Computed values

Q: What does GGA-PBEsol give for WNbV2C3 in R3m?
A: The energy of formation is -0.42 eV/atom.